Task: estimate the r2SCAN result for Fr2RbYF6 (Fm-3m).
Answer: Rb 4p PDOS per atom integrated over occupied states 6.0, DOS-weighted average of E − E_VBM over occupied Rb 4p states -6.28 eV, Y 4d PDOS per atom integrated over occupied states 1.0, DOS-weighted average of E − E_VBM over occupied Y 4d states -1.13 eV, F 2p PDOS per atom integrated over occupied states 5.7 and DOS-weighted average of E − E_VBM over occupied F 2p states -0.49 eV